{"compound": "the reaction MoCl5* + Si* → MoCl4* + SiCl* on Si-terminated Mo5Si3(110)", "method": "RPBE//rev-vdW-DF2", "remark": "this method puts whole depositions too far uphill; a bond is so stretched that an adsorbate may be little more than its pieces", "reaction energy (each species adsorbed separately) [eV]": -1.18}
{"compound": "H-terminated Si(001)-(2×1) under −3.0% in-plane strain", "system": "reaction H* + H* → H2(g) (recombinative desorption) with one atom from each of two neighbouring top atoms that aren't dimerised (SiH-H and SiH-H), periodic surface cell, 2.22 nm²", "method": "r2SCAN+rVV10", "remark": "not checked against measurements", "reaction energy (to the separated products) [eV]": 0.13, "reaction energy (to the adsorbed products, before desorption) [eV]": 0.10, "desorption energy of the gaseous product [eV]": 0.03}
{"compound": "bare Ru(0001) surface", "system": "reaction HfCp2Me2 → C12H15Hf* + H* (by C-H scission; HfCp2Me2 = bis(cyclopentadienyl)dimethylhafnium), simulation cell cross-section 1.01 nm²", "method": "rev-vdW-DF2//r2SCAN+rVV10", "remark": "not checked against measurements", "reaction energy (from the separated reactants to the adsorbed products) [eV]": -1.85}
{"compound": "amorphous SiO2 surface with an OH density of 4.1 nm⁻²", "system": "reaction CH3O3S* + H* → MeSO3H at a full inhibitor layer of methanesulfonic acid (bound by MeSO3H + OH* → CH3SO3* + H2O; 3.4 per nm²), simulation cell cross-section 1.45 nm²", "method": "optB88-vdW//r2SCAN+rVV10", "remark": "r2SCAN+rVV10 missed its lab check on layers' densities and losses; one patch of a glass that a learned potential made; the slab has a lower form", "reaction energy (to the separated products) [eV]": 2.03}
{"compound": "amorphous HfO2 surface with an OH density of 6.7 nm⁻²", "system": "reaction SiPh(OMe)3 → SiPh(OMe)2* + OMe* (SiPh(OMe)3 = trimethoxy(phenyl)silane), simulation cell cross-section 1.19 nm²", "method": "r2SCAN+rVV10", "remark": "not checked against measurements; one patch of a glass that a learned potential made; other bonds change too", "reaction energy (from the separated reactants to the adsorbed products) [eV]": -1.69}
{"compound": "H-terminated Si(001)-(2×1) with one subsurface P atom directly below the reaction site", "system": "reaction SiCl2(g) + H* → SiHCl2* (insertion in a surface bond) at a surface Si atom, periodic surface cell, 2.36 nm²", "method": "rev-vdW-DF2//r2SCAN+rVV10", "remark": "not checked against measurements; other bonds change too", "reaction energy (from the separated reactants to the product) [eV]": -1.71}
{"compound": "cyclo[C(CHC)CHCHCHCH](ads) → CHCHCHCHCCHC(ads) on Ni(111)", "method": "rev-vdW-DF2", "remark": "not checked against measurements", "reaction energy (each species adsorbed separately) [eV]": 0.61}
{"compound": "surface reaction HCl_ad → Cl_ad + H_ad on Mo(110) in the presence of 8.0 preadsorbed N per nm²", "system": "cell cross-section 1.12 nm^2", "method": "rev-vdW-DF2", "remark": "not checked against measurements; an adsorbed state may be short-lived", "reaction energy (each species adsorbed separately) [eV]": -1.14}
{"compound": "Cu2O(100) slab with 5.6 bridge-bonded OH per nm² (native Cu oxide model)", "system": "reaction O-H* + Hf(NMe2)4 → O-Hf(NMe2)3* + HNMe2 (Hf(NMe2)4 = tetrakis(dimethylamido)hafnium) at a full inhibitor layer of bis(dimethylamino)dimethylsilane (bound by SiMe2(NMe2)2 + H* → SiC4H12N* + C2H7N; 1.4 per nm²), less one molecule per cell,, simulation cell cross-section 1.43 nm²", "method": "HSE06-D3(BJ)//r2SCAN+rVV10", "remark": "not checked against measurements; the separated products may be too high", "reaction energy (from the separated reactants to the separated products) [eV]": -2.06}
{"compound": "CH3CH2CH3* → CH3CH2CH2* + H* on the Si-terminated Mo3Si(110) surface", "method": "optB88-vdW//rev-vdW-DF2", "remark": "not checked against measurements", "reaction energy (each species adsorbed separately) [eV]": 0.29}
{"compound": "bare Cu(111) surface", "system": "reaction HfCp(NMe2)3 → C11H22HfN3* + H* (by C-H scission; HfCp(NMe2)3 = (cyclopentadienyl)tris(dimethylamido)hafnium) at a full inhibitor layer of 3-hexyne (bound by hexyne → C6H9* + ½ H2; 2.7 per nm²), simulation cell cross-section 1.48 nm²", "method": "rev-vdW-DF2//r2SCAN+rVV10", "remark": "not checked against measurements; a product has no bond to the surface, and might desorb; the inhibitors move aside, over an unknown barrier", "reaction energy (from the separated reactants to the adsorbed products) [eV]": 0.79}
{"compound": "clean TiN(100) surface", "system": "reaction Ru(dmbd)(CO)3 → RuC9H10O3* (in which its C bonds to the surface's N; Ru(dmbd)(CO)3 = tricarbonyl(2,3-dimethylbutadiene)ruthenium), simulation cell cross-section 1.16 nm²", "method": "optB88-vdW//r2SCAN+rVV10", "remark": "not checked against measurements", "reaction energy (from the separated reactants to the adsorbed products) [eV]": -1.19}